r²SCAN+rVV10 gives Ag2AuSbTe3 (space group Cc, No. 9) a mean atomic volume of 29 Å^3/atom. r²SCAN gives RhBi2 (space group P21/c, No. 14) a G-modulus of 44 GPa and an E-modulus of 115 GPa.